DFT results

With r2SCAN meta-GGA, we obtain for a (100) slab of CaLaMg (P4/nmm, no. 129) (CaLaMg termination above CaLaMg) a tensile surface stress averaged over directions of 0.7 N/m.